Calculated properties

formula  space group  functional  total magnetic moment per atom [Bohr magnetons per atom]
tetragonal LiCdTaS4 (lithium cadmium tantalum sulfide)  #82  r²SCAN  0.00
tetragonal CsTi2Cu2As3 (cesium titanium copper arsenide)  #115  r²SCAN  0.08
ZrInH  P-6m2  r²SCAN  0.00
BaPbGeI4  P2/m  r2SCAN+rVV10  0.00
rhombohedral Zr2GeWN6  #146  r²SCAN  0.00
trigonal Y2O2CN2  #164  r2SCAN+D4  0.00
monoclinic Tl4HfSe4 (thallium hafnium selenide)  #12  r2SCAN+rVV10  0.00
tetragonal intermetallic Sr2PtBi  #139  r2SCAN+rVV10  0.00
trigonal Ba2HgBr6 (barium mercury bromide)  #157  r2SCAN+rVV10  0.00
rhombohedral Zr2CN  #166  r²SCAN  0.00
Na2NiSe2  Cmc21  r²SCAN  0.00
monoclinic Ca2Pt2Si (calcium platinum silicide)  #15  GGA-PBEsol  0.00
cubic LiRb2SbCl6  #225  r2SCAN+rVV10  0.00
monoclinic Ti2BiNCl2  #10  optB86b-vdW  0.00
monoclinic Ga2SrGeO6  #12  HSE  0.00
orthorhombic InBF4  #63  r2SCAN+rVV10  0.00
monoclinic Ti4O7 (titanium oxide)  #12  r2SCAN+U  0.00
cubic intermetallic LiPtGa2  #225  r²SCAN  0.00
Ti2CTe2  P-3m1  r2SCAN+rVV10  0.00
Li16Sr6AgSi6  Fm-3m  r²SCAN  0.03
fluorite-type UN2  -  r²SCAN  0.00
Li3Sn4  Im-3m  r²SCAN  0.00
rhombohedral NiBi2Se (nickel bismuth selenide)  #166  GGA-PBEsol  0.00
tetragonal Y4Ge2C  #139  r²SCAN  0.00